When O occupying the C lattice site at a (4,4)-type quadruple Shockley fault lying in the (0001) plane of CSi [P6₃mc] (4H structure, Zhdanov indices listed towards the silicon face, 0 charge state, its cubic site in the unfaulted crystal taken as zero) is calculated with r²SCAN (VASP) (remark: not checked against measurements; a lower structure may be missing), the site energy (0.9 Å from the fault's middle towards the cation face, in hexagonal stacking) is 0.058 eV, the site energy (1.6 Å from the fault's middle towards the anion face, in cubic stacking) is -0.068 eV, the site energy (3.5 Å from the fault's middle towards the cation face, in cubic stacking) is -0.269 eV, the site energy (4.1 Å from the fault's middle towards the anion face, in cubic stacking) is -0.263 eV and the site energy (14.2 Å from the fault's middle towards the anion face, in hexagonal stacking) is 0.160 eV.
We ran RPBE on rescaled PBEsol geometries on a foreign Sb atom on the (110) crystal face of Mo [Im3̄m] (one Sb solute per 8.1 Å of ledge, unreconstructed vicinal (5 4 1̄) face with ledges along [11̄1] and terraces 11.5 Å across, energy zero taken as Sb embedded mid-terrace in the top layer, replacing one Mo) (remark: not checked against measurements) and found that its site energy (in place of a step-edge Mo atom) is -0.49 eV, its site energy (attached to the step as an adatom, with the extra Mo atom at the bulk's energy) is -0.39 eV and its site energy (as an adatom on the terrace, with the extra Mo atom at the bulk's energy) is 0.11 eV.
When Hf substituting for Ag at the (111) coherent twin boundary in Ag [Fm3̄m] (ΔE = E(site) − E(bulk site)) is calculated with r²SCAN (VASP) (remark: not checked against measurements), the site energy (0.0 Å from the fault's middle, in hexagonal stacking) is 0.025 eV, the site energy (2.4 Å from the fault's middle, in cubic stacking) is -0.003 eV and the site energy (4.8 Å from the fault's middle, in cubic stacking) is 0.002 eV.